DFT results

Q: What does PBEsol give for fcc Co (remark: doubtful)?
A: The near-Fermi-level density of states (DOS, window half-width ≈ 0.2 eV) is 2.205 states/eV per atom and the mean magnitude of the group velocity on the Fermi surface is 3.085 10⁵ m/s.

Task: estimate the LDA result for the (111) surface of vacancy-ordered double perovskite Rb2PdCl6 in Fm-3m (22.8 Å film).
Answer: computed band-gap energy 1.17 eV

Q: What does PBEsol give for a (11-20) slab of wurtzite SZn in P63mc, hexagonal (d_slab = 3.8 Å)?
A: The surface energy γ is 0.40 J m⁻².

Task: estimate the r2SCAN result for a neutral O vacancy (next to 3 Al and 1 Mg) in Mg2GaAl3O8 in R-3m (28-atom cell, from the pure elements).
Answer: E_form 7.26 eV

Task: estimate the PBE+D3(BJ) result for a sheet of Nb3Br8 in R-3m (1 layer).
Answer: average nearest-neighbor distance 2.625 Å, out-of-plane distance between the outermost atoms 3.748 Å and lattice parameter along the a axis 7.063 Å

Q: What does PBEsol give for the (11-20) surface of MoRu in P-6m2 (6.9 Å film)?
A: The surface energy γ is 3.06 J m⁻².

Task: estimate the PBEsol result for a (10-10) slab of C2HfTi in R-3m, rhombohedral (d_slab = 4.6 Å).
Answer: surface energy γ 4.31 J m⁻²

Task: estimate the PBE result for an antimony-on-titanium substitution (Sb_Ti) in O6Se2Ti in P21/c, monoclinic (1 in every 4 substituted) (remark: doubtful).
Answer: energy of substitution 5.96 eV

Q: What does PBE give for a (110) slab of NiSi2 in Fm-3m, cubic (d_slab = 9.6 Å)?
A: The vacuum work function is 4.75 eV.
Experiment gives NiSi2 (Fm-3m) a work function of 5.03 eV.

Q: What does PET-OMAD-S (machine-learned potential) give for In3Al2P5 in I-4m2 (remark: without LO-TO splitting)?
A: The highest phonon wavenumber at q = 0 (without LO–TO splitting) is 424 cm⁻¹.

Q: What does r2SCAN give for zinc-blende SiGe in F-43m?
A: The heat of formation is 0.01 eV/atom.

Task: estimate the PET-MAD-S 1.6 (machine-learned potential) result for N5Ti4Zr in I4/mmm, tetragonal.
Answer: lowest zone-centre optic mode frequency (negative when imaginary) 118.6 cm⁻¹